- Sn1 Ta1 Ti1, (001)-oriented film, about 7 Å thick: HISS electron work function 4.24 eV
- Sc4RuPd3 (P4/mmm), (110) surface, 6.8 Å film: DFT (r2SCAN) electron work function 3.89 eV
- (11$\bar{2}$0)-oriented Li2 N2 U1 surface (#164), 6.9 Å film: PBEsol+D4 electron work function 2.45 eV
- (11$\bar{2}$0)-oriented Co2 Ni1 Si3 surface (#164), 7.8 Å film: OFR2 electron work function 4.80 eV
- (100)-oriented Cu2 Ga1 Ni3 surface (#65), 11.0 Å film: DFT-PBEsol electron work function 4.89 eV
- (001)-oriented Cu1 Ni2 surface (#141), 5.2 Å film: HISS (remark: doubtful) electron work function 4.16 eV
- (100)-oriented Bi2 Hg1 Sn2 surface (#2), 8.8 Å film: DFT-PBEsol electron work function 4.30 eV
- Co, (0001)-oriented film, about 15 Å thick, with Ni for the outermost Co: hybrid DFT (HSE06) electron work function 4.72 eV
- (100)-oriented Ga2 Ti5 Zn1 surface (#139), 9.9 Å film: DFT (r2SCAN) electron work function 3.99 eV
- Ca3Pd2Sn3 (C2/m), (010) surface, 9.2 Å film: BEEF-vdW (remark: doubtful: the cells may differ in a second way, such as a distortion that only some of them made, so their differences needn't come from the stated change) electron work function 3.25 eV
- (11$\bar{2}$0)-oriented Ba1 Ge1 In1 surface (#156), 9.1 Å film: DFT (r2SCAN) electron work function 3.51 eV
- (010)-oriented Ir5 Mn1 surface (#65), 17.0 Å film: DFT (r2SCAN) (remark: doubtful) electron work function 5.32 eV